Calculated properties

Task: estimate the r2SCAN meta-GGA result for Yb$_2$AlSbO$_6$ (I4/m, #87).
Answer: computed band gap E$_g$ 0.0 eV

Task: estimate the r2SCAN meta-GGA result for Hf$_2$V$_3$Ga (R-3m, #166).
Answer: computed band-gap energy (incl. SOC) 0.00 eV